With PBEsol, from the optical spectrum, we obtain for BaIn2Ga2 (space group I4/mmm) (wavelength: 300, thickness: 10) a plasma frequency of the Drude term of 4.01 eV.

With r2SCAN, from the optical spectrum, we obtain for Pt2ZrAl (space group P63/mmc) a plasma frequency of the Drude term of 4.22 eV.

Calculations on AlTa₂C MAX phase (space group P6₃/mmc, no. 194) with r2SCAN, from the optical spectrum yield a plasma frequency of the Drude term of 5.00 eV.

Calculations on ZnBaAsP (space group P4/nmm, no. 129) with r2SCAN+rVV10, from the optical spectrum yield a plasma frequency of the Drude term of 4.71 eV.